First-principles data

optB86b-vdW predicts that 1T-TaS₂ has a mass density of 7.08 g/cm3, an energy above the convex hull of competing phases of 21 meV atom⁻¹ and an electronic DOS g(E_F) of 0.50 per eV per atom. In the lab, TaS2 (P-3m1) shows a density of 7.1 g/cm³ (1s, pycnometry).

PBEsol predicts that Li4(O2)F3 (R-3m) has a mass density of 2.58 g/cm3 and an electronic DOS g(E_F) of 0.08 per eV per atom.